Calculations on the band of the symmetric C-H stretch of CH3 bonded to Al (2 modes per cell) at the reacting site after the step O-SiMe3* + AlMe3 → O-AlMe2* + SiMe4 (earlier: SiMe3(NMe2) binds at O-H and loses NMe2 as HNMe2) on hydroxyl-covered (0001) face of alpha-Al$_2$O$_3$ with 15.3 bridged OH groups/nm² (1.4 nm² cell) with rev-vdW-DF2 (remark: the product may have lower forms) yield an average length of the stretching bonds of 1.107 Å.
Calculations on the band of the C-C stretch of CH2 bonded to C and Si (mixed with the rock of CH3 bonded to C; the higher in wavenumber of 2 such; one mode per cell) at the reacting site after the step N-H* + Si(nPr)Cl3 → N-Si(nPr)Cl2* + HCl on β-Si3N4(0001) with 6.0 NH2 and 6.0 NH per nm² (1.5 nm² cell) with rev-vdW-DF2 (remark: the product may have lower forms) yield an average length of the stretching bonds of 1.532 Å.
Calculations on the band of the Si-O stretch of O bonded to Hf and Si (mixed with the Hf-O stretch of O bonded to Hf and Si; one mode per cell) at the reacting site before the step O-HfCl3* + H → O-HfCl2* + HCl (earlier: HfCl4 binds at O-H and loses Cl as HCl) on (101) surface of α-cristobalite SiO$_2$ with 4.9 Q³ silanols/nm² (1.6 nm² cell) with r2SCAN+rVV10 yield an average length of the stretching bonds of 1.620 Å, a k$_∥$ (Cartesian, interatomic, along the bond) of 23.5 eV/Å² and a contrib. of named motion to band of 55 %.
With rev-vdW-DF2, we obtain for the band of the antisymmetric C-H stretch of CH2 bonded to C and O (3 modes per cell) at the reacting site after the step O-H* + Si(OEt)4 → O-Si(OEt)3* + EtOH on InGaZnO$_4$ (amorphous, surface OH: 6.9 nm⁻²) (1.2 nm² cell) (remark: one small patch, and a learned potential made the glass; the product may have lower forms) an average length of the stretching bonds of 1.104 Å.